{"formula": "β-Si3N4", "case": "nitrogen-site hydrogen, N 2c site on the threefold axis, neutral charge state, H relaxed off-site, defect concentration 1 × 10²⁰ cm⁻³", "xc": "PBEsol (partly with r²SCAN force constants) + T-matrix and Boltzmann transport", "remark": "the same calculation in r2SCAN missed its lab check; this method makes the pure crystal's conductivity far too high; rough, as an atom is too loosely held to be harmonic", "⟨τ_ph-def⁻¹⟩ at 2 THz [ns⁻¹]": 8.4, "⟨τ_ph-def⁻¹⟩ at 3 THz [ns⁻¹]": 48, "⟨τ_ph-def⁻¹⟩ at 4 THz [ns⁻¹]": 160, "⟨τ_ph-def⁻¹⟩ at 6 THz [ns⁻¹]": 130, "⟨τ_ph-def⁻¹⟩ at 8 THz [ns⁻¹]": 130, "⟨τ_ph-def⁻¹⟩ at 12 THz [ns⁻¹]": 120}
{"formula": "isolated Be⁰–Ti⁰ atom pair", "case": "lowest-lying state found, unrestricted orbitals", "xc": "scalar-relativistic r²SCAN", "⟨S²⟩ value at R = 0.7 Å": 0.00, "⟨S²⟩ value at R = 0.8 Å": 0.00, "⟨S²⟩ value at R = 0.9 Å": 0.00, "⟨S²⟩ value at R = 1 Å": 0.00, "⟨S²⟩ value at R = 1.1 Å": 0.00, "⟨S²⟩ value at R = 1.2 Å": 0.00}
{"formula": "(100) surface of Si0.5Ge0.5 whose dimers each carry OH on silicon and H on germanium, on alternate sides of the row", "case": "etch step (*Ge)(*GeH)(*Si)Si(OH) + HF(g) + HF(g) → (*GeH)(*Si)SiF(OH) + *GeH + HF(g) (HF breaking the Si-Ge back bond, with a second HF as the proton's relay), initial coordination shell of Si: O at 1.66 Å, Si at 2.36 Å, two Ge at 2.39 and 2.47 Å, rupture of the 2.39 Å bond, supercell area 1.22 nm²", "xc": "rev-vdW-DF2//r²SCAN+rVV10", "remark": "not checked against measurements; one random arrangement of the alloy", "combined adsorption energy E_ads of both molecules in the pre-reaction complex (negative if favourable) [eV]": -1.38, "ΔE_rxn with reactants and products at infinite separation [eV]": -0.49, "rxn energy (sep. reactants → sep. products, best site found) [eV]": -0.62, "energy of the adsorbed products relative to the separated reactants [eV]": -1.00, "E_des of the gaseous product [eV]": 0.52}
{"formula": "pristine Mo(110)", "case": "reaction Hf(NMe2)4 → C8H23HfN4* + H* (by C-H scission; Hf(NMe2)4 = tetrakis(dimethylamido)hafnium) at a full inhibitor layer of pyridine (bound by pyridine → C5H4N* + ½ H2; 4.6 per nm²), less one molecule per cell,, at a gas pressure of 10 Pa, in a 1.54 nm² simulation cell", "xc": "transition-state theory on optB88-vdW//r²SCAN+rVV10", "remark": "not checked against measurements; with estimated vibrations", "Arrhenius activation energy of the reaction from the adsorbed state at 250 °C [eV]": 0.73, "decadic logarithm of the rate coefficient in s⁻¹ for reaction out of the adsorbed state at 250 °C": 2.1, "log10 of the backward rate constant (s⁻¹) at 250 °C": 7.1, "log10 of the reaction probability per surface collision at 250 °C": -10.4}
{"formula": "AlN", "case": "aluminum-on-nitrogen antisite, charge +3, spin 1/2, about C1 symmetry, nucleus: N with 4 Al at 1.87 to 1.92 Å, 2.8 Å from the atom with the most spin", "xc": "r²SCAN on HSE06 geometries", "remark": "this charge is never the stable one; in a test radical the isotropic part was over 25% off the all-electron value", "¹⁴N Fermi contact hyperfine constant [MHz]": 22.9, "nitrogen-14 anisotropic hyperfine parameter (A∥ − a)/2 [MHz]": 2.91}
{"formula": "tungstenite (WS2)", "sg": "P6_3/mmc", "case": "tungsten-site barium", "xc": "HSE06", "remark": "not converged with the cell's size", "zero-phonon line for hole capture in charge state -2 [eV]": 1.17}
{"formula": "orthorhombic Co2P", "xc": "optB88-vdW//rev-vdW-DF2", "remark": "a lower electronic state may exist; only collinear orders in a small cell were searched", "net magnetisation per formula unit [Bohr magnetons]": 0.25, "maximum local magnetic moment [Bohr magnetons]": 0.15}
{"formula": "zinc-blende GaSb", "sg": "F-43m", "case": "Si on Ga's site", "xc": "DD-RSH-CAM", "remark": "this method missed its lab check", "maximum stable charge state [e]": 1, "lowest stable defect charge state [e]": 0.00}
{"formula": "amorphous-phase In2O3", "case": "O atom (bonded to 4 In at 2.08 to 2.27 Å), quenched, defect-free, sample ID 3", "xc": "LAK on r²SCAN geometries", "remark": "such values missed their lab check; a learned potential made the glass", "¹⁷O quadrupolar coupling constant C_Q [MHz]": -2.04}
{"formula": "an O vacancy with added S near the interface of amorphous HfO2 on amorphous In2O3", "case": "0.6 Å into the amorphous In2O3 from interface 1", "xc": "HISS", "remark": "one site in one model; a lower structure may be missing; the passivant doesn't stay bonded at the defect; not checked against measurements", "passivation reaction energy (negative if exothermic) exchanging atoms with orthorhombic S8 (Fermi level at mid-gap of amorphous In2O3) [eV]": -1.22, "passivation reaction energy (negative if exothermic) from H2S, releasing H2, Fermi level at mid-gap of amorphous In2O3 [eV]": -0.72}
{"formula": "isolated slab with 6 metal-atom layers built from bulk ferroelectric Pca21 ZrO2 in the (100) orientation", "case": "polar axis ∥ c, 2 O removed and 2 NH put in instead at each surface of a 26 Å² cell", "xc": "LDA on r²SCAN+rVV10 geometries", "remark": "not checked against measurements", "surface energy per unit area (mean of both faces, relative to the crystal and free NH3 and H2O at 0 K) [J m-2]": 2.94, "ΔE vs. bulk m-phase (P21/c) and free NH3 and H2O at 0 K [meV per cation]": 827.8, "bulk energy difference ΔE, parent phase minus monoclinic (P21/c) phase [meV per cation]": 40.1, "surface functionalization energy per O replaced by NH (from the bare film, reactant NH3, byproduct H2O, negative if downhill) [eV]": 0.968}
{"formula": "InGaZnO4", "sg": "P2/m", "case": "Li on Zn's site next to interstitial H, Ga and Zn ordered in rows, charge 0, C1 symmetry", "xc": "HSE06 at r²SCAN's lattice", "hydrogen–oxygen bond distance in the defect center [Å]": 0.993, "d(H···O) from the defect H to the closest acceptor it faces [Å]": 1.689, "lithium–hydrogen bond distance in the defect center [Å]": 1.827}